DFT results

Calculations on water-induced Ge–Ge bond scission in the Ge(GeH3)(OH)2-GeH3 cluster model of germanium in aqueous solution (2 additional explicit water molecules, pure water, direct pathway without an adduct) with ωB97M-V/C-PCM//B3LYP-D4 (remark: this method missed its lab check; in ωB97M-V/SMD it lies below a neighboring minimum, so is no barrier from that side) yield a Gibbs energy of the second transition state relative to the separated reactants (H transfer, 25 °C) of 127.3 kJ/mol.

With r2SCAN, we obtain for interstitial As in ZrSiO4 (I41/amd) (remark: the guest may have taken a host atom's site) a distance from the As atom to its nearest neighbour, O (charge +3) of 1.75 Å.

With r²SCAN ΔSCF on r²SCAN+rVV10 geometries, we obtain for a C atom (in a molecule with no bond to the surface; bonded to 2 H and 2 C; one of 2 alike) of intact adsorbed tricarbonyl(1,3-cyclohexadiene)ruthenium on hydroxyl-terminated α-Al2O3(0001) at a bridging OH coverage of 15.3 nm⁻² (at a coverage of 0.73/nm²) (remark: its lab check passed, but had no case like this) a core-level C 1s binding energy (from the vacuum level of the adsorbate-free surface, calibrated to one measured line) of 289.81 eV.

Calculations on Be substituting for N (BeN) in Ta4N5 (I4/m, tetragonal) (most favorable crystallographically distinct site, rich conditions limited only by the pure elements or spontaneous vacancies, no other intermetallics or compounds included) with RPBE on r²SCAN geometries (remark: not checked against measurements) yield a solution energy (Ta-rich, Be from bulk Be) of 1.12 eV and a solution energy (N-rich, Be from bulk Be) of 2.54 eV.

Calculations on the etch step (*N)SiF3 + HF(g) + HF(g) → *NH + HF(g) + SiF4(g) (HF breaking the last Si-N back bond, with a second HF as the proton's relay; once the site has reacted with 2 HF) on β-Si3N4(0001) slab covered with 6.0 F/nm² and 6.0 NH/nm² (1.50 nm² surface cell) with r²SCAN+rVV10 (remark: one edge is a state of the slab's back) yield a highest occupied level of the slab (before the step, relative to vacuum) of -6.38 eV, a lowest unoccupied level of the slab (before the step, relative to vacuum) of -1.76 eV, a highest occupied level of the slab (after the step, with any gaseous product gone, relative to vacuum) of -6.08 eV and a lowest unoccupied level of the slab (after the step, with any gaseous product gone, relative to vacuum) of -1.47 eV.

With r²SCAN+rVV10//rev-vdW-DF2, we obtain for the elementary step SiF2N(CH3)2* + * → SiFN(CH3)2* + F* on Mo5Si3(110) with Si termination (remark: the same calculation in rev-vdW-DF2 missed its lab check) an activation barrier from the adsorbed reactant of 0.94 eV.

Calculations on diffusion of the pair of substitutional Si and a vacancy on Ti sites along the Σ5 (310)[001] symmetric tilt grain boundary in rock-salt TiN with r2SCAN (remark: not checked against measurements) yield a segregation energy from the same defect in bulk TiN (negative if bound) of -1.24 eV.

Calculations on the gas-phase protolysis Ru(dmpd)2 + N2H4 → Ru(NH2NH)(dmpd) + Hdmpd (Hdmpd: 2,4-dimethyl-1,3-pentadiene, dmpd: 2,4-dimethylpentadienyl) with PBE0-D3(BJ)//ωB97X-D3(BJ) (remark: the same calculation in ωB97M-V missed its lab check on transition metals' reaction enthalpies) yield a reaction enthalpy at 298 K of 117.6 kJ/mol.

With rev-vdW-DF2, we obtain for the reaction Al(N(CH3)2)2(iPr-amd)* → Al(N(CH3)2)(iPr-amd)* + N(CH3)2* on Al/Cu-terminated η2-CuAl(001) (axes b < c < a) (iPr-amd: N,N'-diisopropylacetamidinate) (remark: this method missed its lab check) an activation barrier from the adsorbed reactant of 0.43 eV and an energy of the transition state relative to the gas-phase reactant of -2.15 eV.

With r²SCAN+rVV10, we obtain for the band of the O-H stretch of weakly hydrogen-bonded OH bonded to Si (2 modes per cell) at the reacting site before the step O-HfCl3* + MeNH2 → O-HfCl2(NHMe)* + HCl (earlier: HfCl4 binds at O-H and loses Cl as HCl) on α-cristobalite SiO2(101) surface with 4.9 single silanol groups per nm² (cell area 1.6 nm²) a mean length of the stretching bonds of 0.963 Å, a Cartesian force constant between the bond's two atoms (along the bond) of 49.1 eV/Å² and a hydrogen-bond length from H to Cl or O of 2.54 Å.

Calculations on an interstitial Ag atom (Ag_i) in gallium(III) nitride (charge +2, spin 1/2, about Cs symmetry, nucleus: Ga with 4 N at 1.85 to 2.11 Å, 1 Ag at 2.35 Å and 3 Ga at 2.58 to 2.67 Å, part of the defect, 3.54 Å from the atom with the most spin) with r²SCAN on HSE06 geometries (remark: the isotropic part lacks core polarization; in a test radical the isotropic part was over 25% off the all-electron value) yield an isotropic ⁶⁹Ga hyperfine coupling a of 22.1 MHz and an axial ⁶⁹Ga hyperfine coupling b (A∥ = a + 2b) of 0.56 MHz.

With PBEsol ΔSCF on r²SCAN+rVV10 geometries, we obtain for a Si atom (in C2H6ClSi; bonded to 2 C and Cl, and to O of the surface) of reacted SiMe2Cl2 (split into C2H6ClSi (on Hf and O) and Cl (on Hf)) on bare (-111) surface of monoclinic HfO2 (at a coverage of 0.76/nm²) (remark: its lab check passed, but had no case like this; other products may be lower) a core-level Si 2p3/2 binding energy (from the vacuum level of the adsorbate-free surface, calibrated to one measured line) of 107.12 eV.

With harmonic transition-state theory on optB88-vdW//rev-vdW-DF2, we obtain for SiH3N(CH3)2* → N(CH3)2* + SiH3* on CH2CHCH2-precovered (1.7 nm⁻²) Ni/Si-terminated NiSi(111) (surface cell area 1.16 nm²) (remark: the same calculation in rev-vdW-DF2 missed its lab check on clean surfaces' barriers; may be too fast, as any rise to the separated fragments isn't counted) a log10 of the reaction probability per collision from the gas (300 °C, if the layer doesn't block it) of -0.2.

With PBEsol, we obtain for the band of the symmetric C-H stretch of CH3 bonded to Al (one mode per cell) at the reacting site after the step AlMe2(OiPr) → AlMe(OiPr)* + Me* on bare Ru(0001) (1.0 nm² cell) (remark: such values missed their lab check in r2SCAN+rVV10; the product may have lower forms) a harmonic wavenumber of 2938 cm-1.

Calculations on P on Ga's site in zinc-blende GaP (F-43m) (charge +1, spin 1/2, about C3v symmetry) with DD-PBE0 on HSE06 geometries yield a net spin on all the Ga atoms of 0.14 electrons and a net spin on all the P atoms of 0.86 electrons.

With r2SCAN, we obtain for a Ga atom (bonded to 4 O; 3.85 Å from the defect) at interstitial H (charge -1; as a hydroxyl; nearest metals Ga at 2.5 Å, Ga at 2.6 Å, Zn at 2.6 Å, Zn at 2.9 Å and Zn at 3.4 Å) in amorphous Ga-Zn oxide (Ga:Zn = 1:1) (remark: not checked against measurements; a learned potential made the glass; metals trap two of the electrons; includes a lasting rearrangement of the glass; without the cell's charged background, about 0.2 eV higher per unit of positive charge; with the core hole its sign may differ) an initial-state Ga 1s binding-energy shift (relative to its element's mean in the defect-free film) of 0.31 eV and an initial-state Ga 1s binding-energy shift (relative to the same atom without the defect) of 0.18 eV.